Computed values

crystal & symmetry & method & V/N [Å^3/atom] \\
\hline
Sr2ZrSnO6 & P4/mbm & DFT-PBE & 13.9 \\